SCAN run on rhombohedral SnBeAs₂ (R3m), (112̄0) surface plane, 4.0 Å thick finished: calculated E_g^dir = 1.270 eV